Calculated properties

[PET-OMat-S (machine-learned potential)] Ba₂SrCdTe₄ [Cmmm]: ΔE relative to the P2/m configuration = 39.01 meV per atom